Crystal; System; Functional; Remark; Result
gaseous Fe(CO)3(CNMe); name: tricarbonyl(methyl isocyanide)iron; G0W0@ωB97X-D3(BJ)//ωB97X-D3(BJ); "not checked against measurements; a ground state's spin is unsure"; "BE of occupied level 19 (levels counted from the highest, degeneracies grouped) 30.7 eV; BE of occupied level 20 (levels counted from the highest, degeneracies grouped) 33.9 eV"
gaseous TiF4(py); name: tetrafluoro(pyridine)titanium; G0W0@ωB97X-D3(BJ)//ωB97X-D3(BJ); not checked against measurements; "BE of occupied level 19 (levels counted from the highest, degeneracies grouped) 26.2 eV; BE of occupied level 20 (levels counted from the highest, degeneracies grouped) 30.2 eV; BE of occupied level 21 (levels counted from the highest, degeneracies grouped) 35.4 eV"
gaseous Zr(MeCp)2(OMe); name: methoxobis(methylcyclopentadienyl)zirconium; G0W0@ωB97X-D3(BJ)//ωB97X-D3(BJ); not checked against measurements; "BE of occupied level 19 (levels counted from the highest, degeneracies grouped) 21.2 eV; BE of occupied level 20 (levels counted from the highest, degeneracies grouped) 21.2 eV; BE of occupied level 21 (levels counted from the highest, degeneracies grouped) 22.2 eV; BE of occupied level 22 (levels counted from the highest, degeneracies grouped) 23.7 eV; BE of occupied level 23 (levels counted from the highest, degeneracies grouped) 26.6 eV; BE of occupied level 24 (levels counted from the highest, degeneracies grouped) 29.1 eV"
gaseous RuH(PF3)2; name: hydridobis(trifluorophosphine)ruthenium; G0W0@ωB97X-D3(BJ)//ωB97X-D3(BJ); not checked against measurements; BE of occupied level 19 (levels counted from the highest, degeneracies grouped) 39.4 eV
gaseous TaCl4(OiPr); name: tetrachloro(isopropoxo)tantalum; G0W0@ωB97X-D3(BJ)//ωB97X-D3(BJ); not checked against measurements; "BE of occupied level 19 (levels counted from the highest, degeneracies grouped) 24.4 eV; BE of occupied level 20 (levels counted from the highest, degeneracies grouped) 24.7 eV; BE of occupied level 21 (levels counted from the highest, degeneracies grouped) 25.2 eV; BE of occupied level 22 (levels counted from the highest, degeneracies grouped) 25.4 eV; BE of occupied level 23 (levels counted from the highest, degeneracies grouped) 31.6 eV"
gaseous c-C5F8; name: octafluorocyclopentene; G0W0@ωB97X-D3(BJ)//ωB97X-D3(BJ); not checked against measurements; "BE of occupied level 19 (levels counted from the highest, degeneracies grouped) 29.0 eV; BE of occupied level 20 (levels counted from the highest, degeneracies grouped) 38.7 eV; BE of occupied level 21 (levels counted from the highest, degeneracies grouped) 40.1 eV; BE of occupied level 22 (levels counted from the highest, degeneracies grouped) 40.9 eV"
gaseous Ta(CF3)Cl4; name: tetrachloro(trifluoromethyl)tantalum; G0W0@ωB97X-D3(BJ)//ωB97X-D3(BJ); not checked against measurements; "BE of occupied level 19 (levels counted from the highest, degeneracies grouped) 25.2 eV; BE of occupied level 20 (levels counted from the highest, degeneracies grouped) 25.8 eV; BE of occupied level 21 (levels counted from the highest, degeneracies grouped) 37.9 eV; BE of occupied level 22 (levels counted from the highest, degeneracies grouped) 40.3 eV"
gaseous Ni(EtCp)F; name: (ethylcyclopentadienyl)fluoronickel; G0W0@ωB97X-D3(BJ)//ωB97X-D3(BJ); not checked against measurements; "BE of occupied level 19 (levels counted from the highest, degeneracies grouped) 13.6 eV; BE of occupied level 20 (levels counted from the highest, degeneracies grouped) 13.6 eV; BE of occupied level 21 (levels counted from the highest, degeneracies grouped) 13.7 eV; BE of occupied level 22 (levels counted from the highest, degeneracies grouped) 13.7 eV; BE of occupied level 23 (levels counted from the highest, degeneracies grouped) 13.7 eV; BE of occupied level 24 (levels counted from the highest, degeneracies grouped) 13.8 eV"
gaseous Mo(cod)(CO); name: carbonyl(1,5-cyclooctadiene)molybdenum; G0W0@ωB97X-D3(BJ)//ωB97X-D3(BJ); not checked against measurements; "BE of occupied level 19 (levels counted from the highest, degeneracies grouped) 18.0 eV; BE of occupied level 20 (levels counted from the highest, degeneracies grouped) 19.3 eV; BE of occupied level 21 (levels counted from the highest, degeneracies grouped) 21.6 eV; BE of occupied level 22 (levels counted from the highest, degeneracies grouped) 24.1 eV; BE of occupied level 23 (levels counted from the highest, degeneracies grouped) 25.6 eV; BE of occupied level 24 (levels counted from the highest, degeneracies grouped) 32.8 eV"
gaseous Ge(dmamp); name: (1-dimethylamino-2-methyl-2-propoxo)germanium; G0W0@ωB97X-D3(BJ)//ωB97X-D3(BJ); not checked against measurements; "BE of occupied level 19 (levels counted from the highest, degeneracies grouped) 17.4 eV; BE of occupied level 20 (levels counted from the highest, degeneracies grouped) 18.3 eV; BE of occupied level 21 (levels counted from the highest, degeneracies grouped) 20.6 eV; BE of occupied level 22 (levels counted from the highest, degeneracies grouped) 22.3 eV; BE of occupied level 23 (levels counted from the highest, degeneracies grouped) 23.1 eV; BE of occupied level 24 (levels counted from the highest, degeneracies grouped) 23.7 eV"
gaseous Mo(NtBu)Br; name: bromo(tert-butylimido)molybdenum; G0W0@ωB97X-D3(BJ)//ωB97X-D3(BJ); not checked against measurements; "BE of occupied level 19 (levels counted from the highest, degeneracies grouped) 23.1 eV; BE of occupied level 20 (levels counted from the highest, degeneracies grouped) 27.1 eV"
gaseous acnac; name: the neutral radical of the 4-methylamino-3-penten-2-onato ligand; G0W0@ωB97X-D3(BJ)//ωB97X-D3(BJ); not checked against measurements; "BE of occupied level 19 (levels counted from the highest, degeneracies grouped) 17.2 eV; BE of occupied level 20 (levels counted from the highest, degeneracies grouped) 18.8 eV; BE of occupied level 21 (levels counted from the highest, degeneracies grouped) 22.0 eV; BE of occupied level 22 (levels counted from the highest, degeneracies grouped) 22.9 eV; BE of occupied level 23 (levels counted from the highest, degeneracies grouped) 24.0 eV; BE of occupied level 24 (levels counted from the highest, degeneracies grouped) 24.8 eV"
gaseous Ru(allyl)Br(CO)2; name: (allyl)bromodicarbonylruthenium; G0W0@ωB97X-D3(BJ)//ωB97X-D3(BJ); not checked against measurements; "BE of occupied level 19 (levels counted from the highest, degeneracies grouped) 26.1 eV; BE of occupied level 20 (levels counted from the highest, degeneracies grouped) 35.0 eV"
gaseous ZrCp(NMe2); name: (cyclopentadienyl)(dimethylamido)zirconium; G0W0@ωB97X-D3(BJ)//ωB97X-D3(BJ); not checked against measurements; "BE of occupied level 19 (levels counted from the highest, degeneracies grouped) 34.6 eV; BE of occupied level 20 (levels counted from the highest, degeneracies grouped) 35.7 eV"
gaseous MnCp(CO)2(PH3); name: dicarbonyl(cyclopentadienyl)(phosphine)manganese; G0W0@ωB97X-D3(BJ)//ωB97X-D3(BJ); not checked against measurements; "BE of occupied level 19 (levels counted from the highest, degeneracies grouped) 18.2 eV; BE of occupied level 20 (levels counted from the highest, degeneracies grouped) 21.5 eV; BE of occupied level 21 (levels counted from the highest, degeneracies grouped) 22.8 eV; BE of occupied level 22 (levels counted from the highest, degeneracies grouped) 27.2 eV; BE of occupied level 23 (levels counted from the highest, degeneracies grouped) 33.5 eV"
gaseous Rh(cod); name: (1,5-cyclooctadiene)rhodium; G0W0@ωB97X-D3(BJ)//ωB97X-D3(BJ); not checked against measurements; "BE of occupied level 19 (levels counted from the highest, degeneracies grouped) 17.0 eV; BE of occupied level 20 (levels counted from the highest, degeneracies grouped) 17.9 eV; BE of occupied level 21 (levels counted from the highest, degeneracies grouped) 19.2 eV; BE of occupied level 22 (levels counted from the highest, degeneracies grouped) 21.2 eV; BE of occupied level 23 (levels counted from the highest, degeneracies grouped) 21.8 eV; BE of occupied level 24 (levels counted from the highest, degeneracies grouped) 24.0 eV"
gaseous Cr(PF3)3; name: tris(trifluorophosphine)chromium; G0W0@ωB97X-D3(BJ)//ωB97X-D3(BJ); "not checked against measurements; a ground state's spin is unsure"; "BE of occupied level 19 (levels counted from the highest, degeneracies grouped) 19.6 eV; BE of occupied level 20 (levels counted from the highest, degeneracies grouped) 22.4 eV; BE of occupied level 21 (levels counted from the highest, degeneracies grouped) 22.7 eV; BE of occupied level 22 (levels counted from the highest, degeneracies grouped) 38.2 eV; BE of occupied level 23 (levels counted from the highest, degeneracies grouped) 38.5 eV; BE of occupied level 24 (levels counted from the highest, degeneracies grouped) 39.7 eV"
gaseous Nb(NtBu)(OH); name: (tert-butylimido)(hydroxo)niobium; G0W0@ωB97X-D3(BJ)//ωB97X-D3(BJ); "not checked against measurements; a ground state's spin is unsure"; "BE of occupied level 19 (levels counted from the highest, degeneracies grouped) 29.6 eV; BE of occupied level 20 (levels counted from the highest, degeneracies grouped) 39.0 eV"
gaseous SiF(NMe2)2; name: bis(dimethylamido)fluorosilicon; G0W0@ωB97X-D3(BJ)//ωB97X-D3(BJ); not checked against measurements; "BE of occupied level 19 (levels counted from the highest, degeneracies grouped) 20.5 eV; BE of occupied level 20 (levels counted from the highest, degeneracies grouped) 21.1 eV; BE of occupied level 21 (levels counted from the highest, degeneracies grouped) 23.1 eV; BE of occupied level 22 (levels counted from the highest, degeneracies grouped) 27.9 eV; BE of occupied level 23 (levels counted from the highest, degeneracies grouped) 36.2 eV"
gaseous NbCl5(thf); name: pentachloro(tetrahydrofuran)niobium; G0W0@ωB97X-D3(BJ)//ωB97X-D3(BJ); not checked against measurements; "BE of occupied level 19 (levels counted from the highest, degeneracies grouped) 16.1 eV; BE of occupied level 20 (levels counted from the highest, degeneracies grouped) 18.1 eV; BE of occupied level 21 (levels counted from the highest, degeneracies grouped) 18.2 eV; BE of occupied level 22 (levels counted from the highest, degeneracies grouped) 20.8 eV; BE of occupied level 23 (levels counted from the highest, degeneracies grouped) 20.8 eV; BE of occupied level 24 (levels counted from the highest, degeneracies grouped) 24.3 eV"
gaseous Cr(OAc)3; name: tris(acetato)chromium; G0W0@ωB97X-D3(BJ)//ωB97X-D3(BJ); not checked against measurements; "BE of occupied level 19 (levels counted from the highest, degeneracies grouped) 24.4 eV; BE of occupied level 20 (levels counted from the highest, degeneracies grouped) 30.4 eV; BE of occupied level 21 (levels counted from the highest, degeneracies grouped) 33.6 eV"
gaseous Zr(NMe2)3(O2CH); name: tris(dimethylamido)(formato)zirconium; G0W0@ωB97X-D3(BJ)//ωB97X-D3(BJ); not checked against measurements; "BE of occupied level 19 (levels counted from the highest, degeneracies grouped) 22.7 eV; BE of occupied level 20 (levels counted from the highest, degeneracies grouped) 26.9 eV; BE of occupied level 21 (levels counted from the highest, degeneracies grouped) 30.2 eV; BE of occupied level 22 (levels counted from the highest, degeneracies grouped) 33.0 eV; BE of occupied level 23 (levels counted from the highest, degeneracies grouped) 36.2 eV"
gaseous GaMe(NHtBu); name: (tert-butylamido)(methyl)gallium; G0W0@ωB97X-D3(BJ)//ωB97X-D3(BJ); not checked against measurements; "BE of occupied level 19 (levels counted from the highest, degeneracies grouped) 25.4 eV; BE of occupied level 20 (levels counted from the highest, degeneracies grouped) 25.4 eV; BE of occupied level 21 (levels counted from the highest, degeneracies grouped) 27.1 eV; BE of occupied level 22 (levels counted from the highest, degeneracies grouped) 27.1 eV"
gaseous Ta(NtBu)Br2; name: dibromo(tert-butylimido)tantalum; G0W0@ωB97X-D3(BJ)//ωB97X-D3(BJ); not checked against measurements; BE of occupied level 19 (levels counted from the highest, degeneracies grouped) 26.8 eV